r²SCAN+rVV10 and r²SCAN gives GaCuGeTe4 (I-4, tetragonal) (remark: signs depend on the cell's orientation) a piezoelectric strain coefficient d14 of -1.3 pC/N, a piezoelectric strain coefficient d15 of 5.5 pC/N, a piezoelectric strain coefficient d31 of 4.0 pC/N and a piezoelectric strain coefficient d36 of -3.2 pC/N.
r2SCAN predicts that SnZn2GeN4 (Pmn21, orthorhombic) has a single-crystal elastic constant C11 of 311 GPa, a single-crystal elastic constant C12 of 118 GPa, a single-crystal elastic constant C13 of 89.2 GPa, a single-crystal elastic constant C22 of 283 GPa, a single-crystal elastic constant C23 of 93.4 GPa and a single-crystal elastic constant C33 of 329 GPa.
r²SCAN + spin-orbit coupling gives holes in hexagonal gallium nitride a thermoelectric power at 300 K and a carrier density of 1e+18 cm⁻³ of 620 uV/K, a thermoelectric power at 300 K and a carrier density of 1e+19 cm⁻³ of 422 uV/K, a thermoelectric power at 300 K and a carrier density of 1e+20 cm⁻³ of 232 uV/K and a thermoelectric power at 300 K and a carrier density of 1e+21 cm⁻³ of 81 uV/K.
HSE06 + spin-orbit coupling predicts that electrons in thorium nitride iodide (P4/nmm, tetragonal) has a thermoelectric power at 900 K and a carrier density of 1e+18 cm⁻³ of -644 uV/K, a thermoelectric power at 900 K and a carrier density of 1e+19 cm⁻³ of -446 uV/K, a thermoelectric power at 900 K and a carrier density of 1e+20 cm⁻³ of -259 uV/K and a thermoelectric power at 900 K and a carrier density of 1e+21 cm⁻³ of -136 uV/K.